{"compound": "ordered Hf0.5Zr0.5O2", "space_group": "Pc, #7", "system": "Zr vacancy, polar orthorhombic phase, Hf and Zr in alternate (001) planes, charge -2, atom: O with 1 O at 1.49 Å and 1 Hf at 2.12 Å, 1.7 Å from the defect", "method": "PBEsol ΔSCF on r2SCAN geometries", "remark": "such values missed their lab check", "O 1s XPS chemical shift vs. the equivalent site in the defect-free crystal [eV]": 1.09, "O 1s binding energy minus its site-averaged value in the defect-free lattice [eV]": 0.86}
{"compound": "ZnS", "space_group": "F-43m, #216", "system": "vacancy Frank partial, Burgers vector 1/3⟨111⟩, line along ⟨110⟩, fault plane (111), lowest core structure found, dipole array with cores 19 Å apart", "method": "HSE06 on r2SCAN geometries", "remark": "this method missed its lab check", "E_HOMO − E_VBM(bulk) over both dislocation cores, with bulk Eg = 3.38 eV [eV]": 0.96, "LUMO energy above the bulk valence-band edge, both cores considered, with a bulk bandgap of 3.38 eV [eV]": 3.12}
{"compound": "dissociation of adsorbed Hf(NH)I into adsorbed HfNI and H on the Hf/N-terminated HfN(100) surface", "method": "r2SCAN+rVV10//rev-vdW-DF2", "remark": "the same calculation in rev-vdW-DF2 missed its lab check; the program warned about an electronic state; the barrier may be too low, as DFT didn't follow the whole path", "intrinsic activation energy of the surface step, from the adsorbed reactant [eV]": 1.08}
{"compound": "substitutional N on the O site in amorphous In-Ga-O (In:Ga = 1:5)", "system": "at an O site originally bonded to Ga at 1.84 Å, Ga at 1.84 Å, Ga at 1.92 Å, Fermi level at the conduction band minimum, against ½N2 and ½O2", "method": "HSE06 (relaxed in HSE06)", "remark": "a learned potential made the glass; not checked against measurements, and a related check on crystals missed; one site in one model; includes a lasting rearrangement of the glass", "ΔEf (charge +1) [eV]": 5.21}
{"compound": "Si(001)-2×1 surface without adsorbates", "system": "band of the antisymmetric Si-Cl stretch of Cl bonded to Si (one mode per cell) at the reacting site after the step SiH2Cl2(g) → SiHCl2* + H* (at the two atoms of one dimer (bare Si and bare Ge)), 2.4 nm² cell", "method": "rev-vdW-DF2", "remark": "the product may have lower forms", "mean bond distance of the stretching bonds [angstrom]": 2.069}
{"compound": "the gas-phase dissociative electron attachment e⁻ + WOF → WO + F⁻", "method": "r2SCAN-D4//ωB97X-D3(BJ)", "remark": "not checked against measurements; a ground state's spin is unsure", "thermochemical threshold at 0 K [eV]": 3.04}
{"compound": "gas-phase reaction As(NEt2)3 → AsH(NEt2)2 + EtN=CHMe", "method": "r2SCAN-D4//PBE0-D3(BJ)", "remark": "not checked against measurements", "ΔrH(298 K) [kJ/mol]": 74.6}
{"compound": "gaseous tricarbonyl(1,3-cyclohexadiene)ruthenium (Ru(chd)(CO)3)", "system": "C atom (bonded to 2 H and 2 C; one of 2 alike), isolated molecule", "method": "r2SCAN ΔSCF on r2SCAN+rVV10 geometries", "remark": "its lab check passed, but lacked some of these elements", "C 1s ionization potential (IP, relative to vacuum, aligned to one experimental line) [eV]": 290.60, "C 1s chemical shift referenced to the carbon atom bonded to 4 H in the free CH4 molecule [eV]": -0.24, "initial-state contribution to the C 1s core-level shift relative to C bonded to 4 H in gas-phase CH4 [eV]": 0.89, "final-state contribution to the C 1s core-level shift relative to C bonded to 4 H in gas-phase CH4 [eV]": -1.13}
{"compound": "the 180° domain wall on (010) in polar orthorhombic (Pca21) HfO2", "system": "with the tetragonal pattern reversed and the polar layers in register, which is locally Pbca, strained across the polar axis by -3% along a and 0% along b", "method": "r2SCAN+rVV10", "remark": "not checked against measurements", "domain wall energy [mJ/m²]": -59.8, "domain-wall migration barrier for a one-step move of the whole wall, oxygen crossing the cation plane [mJ/m²]": 251.1, "field that removes the barrier for the whole wall to move at 0 K (with oxygen crossing the cation plane) [MV/cm]": 16, "polarization difference across the wall, with oxygen crossing the cation plane [μC/cm²]": 135.3, "expansion across the domain wall [pm]": -2}
{"compound": "PbS", "space_group": "Fm-3m, #225", "method": "DFT-r2SCAN", "Bader charge of Pb (on the site beside 6 S) [e]": 1.06, "Bader charge of S (on the site beside 6 Pb) [e]": -1.06}
{"compound": "amorphous indium gallium oxide with an atomic In:Ga ratio of 1:1", "system": "O atom (bonded to 2 In and 1 Ga at 1.83 to 2.15 Å), defect-free, quenched sample 4", "method": "DFT-r2SCAN", "remark": "such values missed their lab check; a learned potential made the glass", "oxygen-17 quadrupolar coupling C_Q [MHz]": 4.67, "quadrupolar asymmetry": 0.66}
{"compound": "TiN(111), with a full layer of O in the places of the next N", "system": "surface Ti atom (bonded to 3 O and 3 N; 0.9 Å below the surface's top heavy atom; one of 12 alike)", "method": "PBEsol ΔSCF on r2SCAN+rVV10 geometries", "remark": "its lab check passed, but had no case like this; an idealized termination; its calibration, in a metal, may not carry over", "EB(Ti 2p3/2) (EF = 0, calibrated to one experimental line) [eV]": 455.33}
{"compound": "wurtzite-structure GaN containing 25 at.% zinc and 25 at.% zirconium relative to total cations", "system": "stress-free, one quasi-random Ga24Zn12Zr12N48 cell", "method": "DFT-r2SCAN", "remark": "not checked against measurements", "piezoelectrically stiffened longitudinal sound velocity along the c axis [km s⁻¹]": 6.44}
{"compound": "Si(OH)3-OAl(OH)2(H2O) dissolved in water", "system": "before any attack on the bond shown by the dash", "method": "ωB97M-V/SMD//B3LYP-D4", "Wiberg bond order (WBO) of the silicon–oxygen bond to the leaving group": 0.81, "q_IAO(central Si) [e]": 1.95, "IAO charge on the leaving O [e]": -1.08, "E(HOMO) [eV]": -10.998, "LUMO level (possibly a diffuse orbital) [eV]": 0.437}
{"compound": "Nb", "system": "substitutional Au", "method": "DFT-PBEsol", "remark": "this method missed its lab check", "diagonal component of the isotropic elastic dipole tensor, P11 = P22 = P33 (positive for lattice expansion) [eV]": -2.0}
{"compound": "the gas-phase dissociative electron attachment e⁻ + RuH(PF3)4 → RuH(PF3)3 + PF3⁻", "method": "r2SCAN-D4//ωB97X-D3(BJ)", "remark": "not checked against measurements", "thermochemical threshold at 0 K [eV]": 2.07}